HSE06 + spin-orbit coupling run on BiSnBS4 (space group P21) finished: intrinsic thermopower along the most conductive direction at 900 K = 808 μV/K, zero-doping Seebeck coefficient at 900 K in the second most conductive principal direction = -408 μV/K, undoped Seebeck coefficient along the third-best conducting direction at 900 K = -479 μV/K